First-principles data

orthorhombic Sr₄In₃Ge in Pmm2 by r2SCAN -> electric field gradient V_zz at Ge -7.12 ×10²¹ V/m², size of the Ge NMR quadrupolar coupling C_Q 33.8 MHz, highest zero-field quadrupole resonance frequency of the Ge nuclei 5.18 MHz
Mg7Ir2Au2 in P-1 by r2SCAN -> electric field gradient V_zz at Ir -4.65 ×10²¹ V/m², EFG asymmetry parameter η at the Ir site 0.87, size of the Ir NMR quadrupolar coupling C_Q 91.7 MHz, highest zero-field quadrupole resonance frequency of the Ir nuclei 51.3 MHz, electric field gradient V_zz at Au -22.7 ×10²¹ V/m², EFG asymmetry parameter η at the Au site 0.40